Simulation summary

Compound  System  Method  Remark  Result
the aqueous cleavage of the Ge-H bond of GeH(GeH3)2-H (a cluster model of germanium) by H3PO4  3 further explicit waters, etchant at 1 mol/L, direct path with no adduct  ωB97M-V/SMD//B3LYP-D4  this method missed its lab check  electronic energy of the reactant complex relative to the separated reactants -32.1 kJ/mol; electronic energy of the transition state relative to the separated reactants (Ge-O forms, Ge-H breaks and 3 H transfers) 96.6 kJ/mol; electronic energy of the product complex relative to the separated reactants -26.5 kJ/mol
Si-O cleavage by aqueous HF/H3PO4 in a Si(OSiH3)(OH)2-OSiH3 cluster representing SiO2  extra explicit H2O: 3, etchant: 1 mol/L, preassociated, mechanism: associative  ωB97M-V/SMD//B3LYP-D4  this method missed its lab check  electronic energy of the reactant complex relative to the separated reactants -35.9 kJ/mol; electronic energy of the first transition state relative to the separated reactants (Si-F forms and H transfer) -16.4 kJ/mol; electronic energy of the first intermediate relative to the separated reactants (adduct) -34.6 kJ/mol; electronic energy of the second transition state relative to the separated reactants (H transfer) -31.6 kJ/mol; electronic energy of the second intermediate relative to the separated reactants (adduct) -35.5 kJ/mol; electronic energy of the third transition state relative to the separated reactants (Si-O breaks) -30.9 kJ/mol
aqueous cleavage of the B-N bond of B(OH)2-NHBH2 (a cluster model of boron nitride) by HF  3 additional explicit water molecules, 1 M etchant, associative mechanism  ωB97M-V/SMD//B3LYP-D4  this method missed its lab check  electronic energy of the reactant complex relative to the separated reactants -24.3 kJ/mol; electronic energy of the first transition state relative to the separated reactants (B-F forms and H transfer) 10.1 kJ/mol; electronic energy of the first intermediate relative to the separated reactants (adduct) -18.3 kJ/mol; electronic energy of the second transition state relative to the separated reactants (H transfer) 17.4 kJ/mol; electronic energy of the second intermediate relative to the separated reactants (adduct) -10.1 kJ/mol; electronic energy of the third transition state relative to the separated reactants (B-N breaks) -11.0 kJ/mol
Si-O bond-breaking step in wet etching of low-k SiCOH (modeled by the Si(OSiH3)(CH3)2-OSiH3 cluster) by H3PO4 in water  reactants plus 3 explicit H2O, etchant conc. 1 M, direct non-adduct route  ωB97M-V/SMD//B3LYP-D4  this method missed its lab check  electronic energy of the reactant complex relative to the separated reactants -40.2 kJ/mol; electronic energy of the transition state relative to the separated reactants (Si-O forms, Si-O breaks and 4 H transfers) 29.2 kJ/mol; electronic energy of the product complex relative to the separated reactants -42.0 kJ/mol